## P42/mnm MgTa2O6(100) on I-42d SiO2(101)
r2SCAN+rVV10 with HSE06 band edges results
conduction band offset of MgTa2O6 with respect to SiO2: -2.43 eV